| Compound | Space group | System | Method | Remark | Result |
|---|---|---|---|---|---|
| cobalt monoboride(010) surface | Pnma, no. 62 | slab thickness = 7.6 Å | WC | doubtful | density of states within about 0.2 eV of the Fermi level 0.301 states/eV per atom |
| SrZnPF | - | (100) film, thickness ~8 Å, Ni replacing the outermost Zn atoms | optB88-vdW | - | density of states within about 0.2 eV of the Fermi level 0.301 states/eV per atom |
| alpha-tin | Fd-3m, no. 227 | - | PBEsol | - | density of states within about 0.2 eV of the Fermi level 0.064 states/eV per atom |
| CaPd2As2 | I4/mmm | (100) surface, 4.3 Å film | r2SCAN | doubtful | density of states within about 0.2 eV of the Fermi level 0.408 states/eV per atom |
| orthorhombic PdSn(100) surface | - | slab thickness = 12.3 Å | r2SCAN | doubtful | density of states within about 0.2 eV of the Fermi level 0.360 states/eV per atom |
| WTiC2 | - | (11-20) film, t_film ≈ 8 Å, surface ∥ parent {110}_cubic, outermost Ti → Nb | PBEsol | - | density of states within about 0.2 eV of the Fermi level 0.560 states/eV per atom |
| indium antimonide | - | (010) film, thickness ~9 Å, P replacing the outermost Sb atoms | LDA | doubtful | density of states within about 0.2 eV of the Fermi level 0.486 states/eV per atom |
| ZrTi2N3 | Immm | (001) surface, 18.6 Å film | PBEsol | - | density of states within about 0.2 eV of the Fermi level 0.426 states/eV per atom |
| β-brass (CuZn) | Pm-3m | (110) surface, 6.3 Å film | LDA | - | density of states within about 0.2 eV of the Fermi level 0.322 states/eV per atom |
| O1-lithium titanium disulfide(10-10) surface | - | slab thickness = 14.7 Å | PBEsol | - | density of states within about 0.2 eV of the Fermi level 0.510 states/eV per atom |
| La2Sb | I4/mmm | (100) surface, 9.3 Å film | revPBE | - | density of states within about 0.2 eV of the Fermi level 1.325 states/eV per atom |
| LaPtGe | I41md | (110) surface, 4.6 Å film | PBE | - | density of states within about 0.2 eV of the Fermi level 0.570 states/eV per atom |
| Pd2Zn | Pnma | (010) surface, 4.2 Å film | PBE | - | density of states within about 0.2 eV of the Fermi level 0.486 states/eV per atom |
| rutile vanadium dioxide | - | - | PBE | - | density of states within about 0.2 eV of the Fermi level 0.513 states/eV per atom; spin polarisation near the Fermi level 96.64 %; largest spin moment on one atom 1.051 μB |
| ZnSiSb2 | R3m | - | r2SCAN+SOC | - | density of states within about 0.2 eV of the Fermi level 0.163 states/eV per atom; mean Fermi velocity 4.767 10⁵ m/s |
| Co2HfSi2(100) surface | I4/mmm, no. 139 | slab thickness = 7.4 Å | PBE | - | density of states within about 0.2 eV of the Fermi level 0.951 states/eV per atom |
| CrNbSe4 | Pmn21 | sheet, 2 layers | WC | - | density of states within about 0.2 eV of the Fermi level 0.422 states/eV per atom; spin polarisation near the Fermi level 9.37 %; largest spin moment on one atom 2.353 μB |
| PdNi | R-3m | (11-20) surface, 5.3 Å film | PBE | - | density of states within about 0.2 eV of the Fermi level 1.715 states/eV per atom; spin polarisation near the Fermi level -83.55 %; largest spin moment on one atom 0.953 μB |
| TiW2CN2 | P-6m2 | (11-20) surface, 8.6 Å film | PBE | - | density of states within about 0.2 eV of the Fermi level 0.525 states/eV per atom |
| Pd2Ni3(100) surface | C2/m, no. 12 | slab thickness = 3.7 Å | PBEsol | - | density of states within about 0.2 eV of the Fermi level 1.900 states/eV per atom; spin polarisation near the Fermi level -79.22 %; largest spin moment on one atom 0.919 μB |
| GeTe | P63/mmc | (10-10) surface, 11.0 Å film | PW91 | doubtful | density of states within about 0.2 eV of the Fermi level 0.250 states/eV per atom |
| CoCu(11-20) surface | R-3m, no. 166 | slab thickness = 6.2 Å | PBEsol | - | density of states within about 0.2 eV of the Fermi level 0.964 states/eV per atom; spin polarisation near the Fermi level -71.33 %; largest spin moment on one atom 1.811 μB |
| TiPt8 | I4/mmm | - | PBE | - | density of states within about 0.2 eV of the Fermi level 0.955 states/eV per atom |
| platinum ditelluride | P-3m1, no. 164 | - | WC | - | density of states within about 0.2 eV of the Fermi level 0.425 states/eV per atom |